Within DD-RSH-CAM, Nb on Ga's site in zinc-blende GaAs [F-43m] is found to have a nearest-neighbour Nb–As distance, charge state +1 of 2.50 Å, a distance of the Nb atom from the lattice site, charge +1 of 0.13 Å, a nearest-neighbour Nb–As distance, charge state 0 of 2.51 Å and a distance of the Nb atom from the lattice site, charge 0 of 0.09 Å.